First-principles data

compound, case, functional, remark, "transition-state energy for polarization switching, relative to the initial polar state [meV per formula unit]", half of the polarisation reversal 2P_s along the c-axis [μC/cm²]
polar orthorhombic (Pca21) HfO2, "(101) film at 0% biaxial strain, uniform polarization reversal through the tetragonal structure", LDA, not checked against measurements, 80.8, 56.8